Simulation summary

r2SCAN run on MgZrTi (Cmcm) finished: principal component of the electric field gradient at the magnesium site = -1.65 ×10²¹ V/m², η of the EFG at Mg = 0.03, size of the Mg NMR quadrupolar coupling CQ = 7.93 MHz, max. NQR freq. (Mg) = 2.38 MHz, principal component of the electric field gradient at the zirconium site = 2.04 ×10²¹ V/m², η of the EFG at Zr = 0.61